We ran r2SCAN on LaAg3Al [I4mm] and found that its ħω_p (intraband, unscreened) is 4.90 eV, its lowest volume plasmon energy Ep is 10.23 eV, its negative of the ratio of the real to the imaginary part of the permittivity at 633 nm is 0.83, its solar absorptance αs (opaque) is 30 %, its VLT (10 nm film) is 38 % and its width of the energy range where the principal components of Re ε differ in sign is 0.00 eV.

When SrIrPdGa2 [P4/nmm] is calculated with r2SCAN, the ħω_p (intraband, unscreened) is 4.33 eV, the unscreened plasma energy (minimum over polarisation directions) is 2.78 eV, the lowest volume plasmon energy Ep is 13.06 eV, the negative of the ratio of the real to the imaginary part of the permittivity at 633 nm is 0.49, the solar absorptance αs (opaque) is 36 % and the VLT (10 nm film) is 28 %.

When ZrPtCuSi2 [I-4m2] is calculated with r2SCAN, the ħω_p (intraband, unscreened) is 4.15 eV, the unscreened plasma energy (minimum over polarisation directions) is 4.05 eV, the lowest volume plasmon energy Ep is 19.38 eV, the solar absorptance αs (opaque) is 45 %, the VLT (10 nm film) is 20 % and the width of the energy range where the principal components of Re ε differ in sign is 0.00 eV.

We ran r2SCAN on Ca2MgAl [P4/mmm] and found that its ħω_p (intraband, unscreened) is 4.27 eV, its unscreened plasma energy (minimum over polarisation directions) is 3.43 eV, its lowest volume plasmon energy Ep is 10.91 eV, its negative of the ratio of the real to the imaginary part of the permittivity at 633 nm is 0.03, its solar absorptance αs (opaque) is 36 % and its VLT (10 nm film) is 25 %.

We ran r2SCAN on Sr3Ni4Ga4 [I-43m] and found that its ħω_p (intraband, unscreened) is 2.61 eV, its lowest volume plasmon energy Ep is 12.62 eV, its negative of the ratio of the real to the imaginary part of the permittivity at 633 nm is 0.06, its solar absorptance αs (opaque) is 42 %, its VLT (10 nm film) is 32 % and its absorptive part ε2 of the interband dielectric function averaged from 800 to 2500 nm is 43.

We ran r2SCAN on LaTi2Ir2 [I4/mmm] and found that its ħω_p (intraband, unscreened) is 3.43 eV, its unscreened plasma energy (minimum over polarisation directions) is 2.87 eV, its lowest volume plasmon energy Ep is 12.39 eV, its solar absorptance αs (opaque) is 46 %, its VLT (10 nm film) is 28 % and its width of the energy range where the principal components of Re ε differ in sign is 0.00 eV.

When Zr2Rh5AlB2 [P4/mbm] is calculated with r2SCAN, the ħω_p (intraband, unscreened) is 4.03 eV, the unscreened plasma energy (minimum over polarisation directions) is 1.90 eV, the lowest volume plasmon energy Ep is 13.99 eV, the solar absorptance αs (opaque) is 46 %, the VLT (10 nm film) is 25 % and the width of the energy range where the principal components of Re ε differ in sign is 0.00 eV.

We ran r2SCAN on ScAu5Zn4 [P4/mmm] and found that its ħω_p (intraband, unscreened) is 6.89 eV, its unscreened plasma energy (minimum over polarisation directions) is 5.39 eV, its lowest volume plasmon energy Ep is 11.72 eV, its negative of the ratio of the real to the imaginary part of the permittivity at 633 nm is 0.89, its solar absorptance αs (opaque) is 23 % and its VLT (10 nm film) is 32 %.

We ran r2SCAN on Hf2FeNi [P4/mmm] and found that its ħω_p (intraband, unscreened) is 5.07 eV, its unscreened plasma energy (minimum over polarisation directions) is 4.81 eV, its lowest volume plasmon energy Ep is 18.52 eV, its solar absorptance αs (opaque) is 45 %, its VLT (10 nm film) is 28 % and its width of the energy range where the principal components of Re ε differ in sign is 0.00 eV.

We ran r2SCAN on MgCu2Al5 [Immm] and found that its ħω_p (intraband, unscreened) is 6.60 eV, its unscreened plasma energy (minimum over polarisation directions) is 5.89 eV, its lowest volume plasmon energy Ep is 15.05 eV, its negative of the ratio of the real to the imaginary part of the permittivity at 633 nm is 0.70, its solar absorptance αs (opaque) is 23 % and its VLT (10 nm film) is 10 %.

We ran r2SCAN on Mg3Pd7 [C2/m] and found that its ħω_p (intraband, unscreened) is 4.44 eV, its unscreened plasma energy (minimum over polarisation directions) is 3.58 eV, its negative of the ratio of the real to the imaginary part of the permittivity at 633 nm is 0.32, its solar absorptance αs (opaque) is 36 %, its VLT (10 nm film) is 24 % and its width of the energy range where the principal components of Re ε differ in sign is 0.00 eV.

When LaNi2 [I41/amd] is calculated with r2SCAN, the ħω_p (intraband, unscreened) is 2.96 eV, the unscreened plasma energy (minimum over polarisation directions) is 2.17 eV, the lowest volume plasmon energy Ep is 9.70 eV, the solar absorptance αs (opaque) is 42 %, the VLT (10 nm film) is 17 % and the width of the energy range where the principal components of Re ε differ in sign is 0.00 eV.